Computed values

crystal  symmetry  case  theory  result
SSeZn2  R3m, no. 160  -  HSE06@PBE  theoretical widest DOS gap near the Fermi level EF 2.347 eV; theoretical ε(lowest unoccupied) − ε(highest occupied) 2.347 eV
VFe  Pm-3m  (110) surface, 16.1 Å film  PET-OMat-S (machine-learned potential)  surface energy per unit area 2.4 J m-2
CaZnF4  Cmmm  (010) surface, 14.1 Å film  PBEsol  average nearest-neighbor distance 2.066 Å; separation of the film's two opposite outermost atomic planes 13.28 Å; shortest interatomic distance 1.978 Å
CoCu2  Fm-3m, no. 225  -  rev-vdW-DF2  D(E) averaged from about 0.4 eV below to about 0.4 eV above EF 1.352 states/eV per atom; spin polarisation near the Fermi level -70.54 %; largest local magnetic moment (spin contribution) 1.546 μ_B
Al8Co3Fe4Ni  Pm-3m, no. 221  -  PBE  Debye characteristic temperature from elastic data 653.7 K
MoSSe3Ta  P3m1, no. 156  neutral Mo vacancy defect (v(Mo)), 24-atom cell  LDA  D(E) averaged from about 0.4 eV below to about 0.4 eV above EF 0.687 states/eV per atom
2H-tungsten disulfide  -  freestanding sheet, 1 layer  LDA  E_f -1.0 eV/atom
2H-molybdenum diselenide  P63/mmc, no. 194  neutral Mo-on-Se antisite defect (Mo(Se)), 24-atom cell  r2SCAN  total magnetic moment per cell 2 μ_B; largest local magnetic moment (spin contribution) 1.940 μ_B